formula	space group	case	functional	remark	result
cubic Y2O3	Ia-3	Hf on Y's site next to a vacancy of O, charge +1, on the Y site with 6 O at 2.25 to 2.33 Å, atom: Y with 5 O at 2.22 to 2.32 Å, 2.3 Å from the defect	r2SCAN	the vacancy's electrons may be shared out unevenly	ground-state q_Bader(Y) 2.04 e; Y Bader charge variation ΔQ with respect to the perfect lattice -0.16 e
a Si vacancy near the interface of HfO2/SiO2 on Si0.75Ge0.25(001) strained to Si	-	3.1 Å into the Si0.75Ge0.25 from interface 4, the lower (001) face of Si0.75Ge0.25 against SiO2, at a site bonded to 2 Ge + 2 Si	HSE06	one site in one model	net spin magnetic moment in charge state 0 0.00 Bohr magnetons; minimum silicon–silicon separation across the vacancy in the 0 charge state 2.92 Å